DFT results

Task: estimate the ωB97X-D3(BJ) result for the transition state of the gas-phase ligand exchange Cu(acac)2 + Si2H6 → CuH(acac) + CH3C(O)CHC(CH3)OSiH2SiH3 (doublet path; acac: acetylacetonate).
Answer: Cu-O distance (breaking bond) 2.05 Å, Cu-O Mayer bond order (breaking bond) 0.41, Si-H distance (breaking bond) 1.73 Å, Si-H Mayer bond order (breaking bond) 0.39, Cu-H distance (forming bond) 1.60 Å and Cu-H Mayer bond order (forming bond) 0.54

Q: What does ωB97X-D3(BJ) give for the gas-phase protolysis Cu(hfac)(cod) + CH3OH → Cu(CH3O)(cod) + Hhfac (Hhfac: hexafluoroacetylacetone (enol), cod: 1,5-cyclooctadiene, hfac: hexafluoroacetylacetonate)?
A: The Cu-O distance (new bond in the first product) is 1.81 Å, the Cu-O Mayer bond order (new bond in the first product) is 0.86, the Hirshfeld charge on the Cu in the first product is 0.38 e, the H-O distance (new bond in the second product) is 0.99 Å and the H-O Mayer bond order (new bond in the second product) is 0.88.

Q: What does ωB97X-D3(BJ) give for the gas-phase silylation Cu(P(CH3)3)(acac) + Si2H6 → Cu(P(CH3)3)(SiH3) + SiH3OC(CH3)(CHC(CH3)(O)) (acac: acetylacetonate)?
A: The Cu-O distance (reacting bond in the first reactant) is 1.99 Å, the Cu-O Mayer bond order (reacting bond in the first reactant) is 0.83, the Hirshfeld charge on the Cu in the first reactant is 0.29 e, the Si-Si distance (reacting bond in the second reactant) is 2.33 Å, the Si-Si Mayer bond order (reacting bond in the second reactant) is 0.95 and the Hirshfeld charge on the Si at the reaction site in the second reactant is 0.2 e.

Q: What does ωB97X-D3(BJ) give for gaseous Cu(OH)(iPr-amd) (name: (N,N'-diisopropylacetamidinato)(hydroxo)copper)?
A: The Cu-O distance is 1.783 Å, the shortest Cu-N distance (center to ligand) is 1.958 Å, the longest Cu-N distance (center to ligand) is 1.972 Å, the N-Cu-N angle is 67 degrees, the smallest N-Cu-O angle is 136 degrees and the largest N-Cu-O angle is 157 degrees.

Task: estimate the r²SCAN result for interstitial O paired with Cu substituting for Ru in Ru in P63/mmc (96 atoms in the defect-free supercell).
Answer: Cu-O distance (in the most stable configuration found) 1.80 Å

Q: What does ωB97X-D3(BJ) give for the transition state of the gas-phase silylation Cu(hfac)(cod) + SiH4 → Cu(SiH3)(cod) + Hhfac (singlet path; Hhfac: hexafluoroacetylacetone (enol), cod: 1,5-cyclooctadiene, hfac: hexafluoroacetylacetonate)?
A: The Cu-O distance (breaking bond) is 2.09 Å, the Cu-O Mayer bond order (breaking bond) is 0.36, the H-Si distance (breaking bond) is 1.98 Å, the H-Si Mayer bond order (breaking bond) is 0.21, the Cu-Si distance (forming bond) is 2.34 Å and the Cu-Si Mayer bond order (forming bond) is 0.81.